{"compound": "InGaZnO4 (amorphous)", "system": "Ga atom (bonded to 4 O at 1.80 to 1.92 Å), melt-quench model no. 3, without defects", "method": "r2SCAN", "remark": "such values missed their lab check; a learned potential made the glass", "quadrupole coupling C_Q of ⁷¹Ga [MHz]": -30.3, "field-gradient asymmetry η": 0.55}
{"compound": "amorphous Ga-Zn-O with Ga:Zn = 5:1", "system": "Ga atom (bonded to 4 O at 1.81 to 1.87 Å), melt-quench model no. 1, without defects", "method": "LAK on r²SCAN geometries", "remark": "such values missed their lab check; a learned potential made the glass; the sign means little, as η is near 1", "quadrupole coupling C_Q of ⁷¹Ga [MHz]": -11.0}
{"compound": "Ga2O3 (amorphous)", "system": "Ga atom (neighbours O at 1.87, 1.88, 1.92, 1.94 and 2.22 Å; nearest metal Ga at 2.81 Å; 2.31 Å from the defect) at an O vacancy (charge +2; the missing O was bonded to 3 Ga; nearest metals Ga at 2.2 Å, Ga at 2.3 Å, Ga at 2.7 Å, Ga at 3.3 Å and Ga at 3.8 Å)", "method": "HSE06 on r²SCAN geometries", "remark": "such values missed their lab check; a learned potential made the glass", "quadrupole coupling C_Q of ⁷¹Ga [MHz]": 27.6, "field-gradient asymmetry η": 0.35}
{"compound": "amorphous mixed oxide of indium, gallium and zinc in the atomic proportions 3:1:1", "system": "Ga atom (bonded to 4 O; to 5 O without the defect; 3.86 Å from the defect) at interstitial H (charge +1; as a hydroxyl; nearest metals Ga at 2.6 Å, In at 2.6 Å, In at 2.6 Å, In at 3.0 Å and Zn at 3.2 Å)", "method": "LAK on r²SCAN geometries", "remark": "such values missed their lab check; a learned potential made the glass", "quadrupole coupling C_Q of ⁷¹Ga [MHz]": 8.2}
{"compound": "amorphous mixed oxide of indium, gallium and zinc in the atomic proportions 1:2:1", "system": "Ga atom (bonded to 5 O and 1 H; to 5 O without the defect; 1.86 Å from the defect) at interstitial H (charge -1; as H on metal; nearest metals Zn at 1.7 Å, Ga at 1.9 Å, Ga at 2.5 Å, Ga at 2.8 Å and Zn at 3.1 Å)", "method": "LAK on r²SCAN geometries", "remark": "such values missed their lab check; a learned potential made the glass; usually not the lowest form at this charge; includes a lasting rearrangement of the glass", "quadrupole coupling C_Q of ⁷¹Ga [MHz]": -17.1}
{"compound": "amorphous mixed oxide of indium, gallium and zinc in the atomic proportions 1:3:6", "system": "Ga atom (bonded to 4 O; 2.91 Å from the defect) at interstitial H (charge -1; as a hydroxyl; nearest metals Zn at 2.4 Å, Ga at 2.4 Å, Zn at 2.6 Å, Ga at 2.9 Å and Zn at 3.2 Å)", "method": "r2SCAN", "remark": "such values missed their lab check; a learned potential made the glass; it may ionize in a larger cell; metals trap two of the electrons, and in HSE06 such forms are almost never as stable as charge +1", "quadrupole coupling C_Q of ⁷¹Ga [MHz]": 10.9, "field-gradient asymmetry η": 0.43}
{"compound": "amorphous Ga-Zn-O with Ga:Zn = 2:1", "system": "Ga atom (bonded to 4 O; 3.34 Å from the defect) at an O vacancy holding one H (charge -1; as H on metal; the missing O was bonded to 3 Ga; nearest metals Ga at 1.4 Å, Ga at 1.6 Å, Ga at 2.2 Å, Ga at 3.4 Å and Zn at 3.4 Å)", "method": "LAK on r²SCAN geometries", "remark": "such values missed their lab check; a learned potential made the glass; metals trap two of the electrons, and in HSE06 such forms are almost never as stable as charge +1", "quadrupole coupling C_Q of ⁷¹Ga [MHz]": -24.0}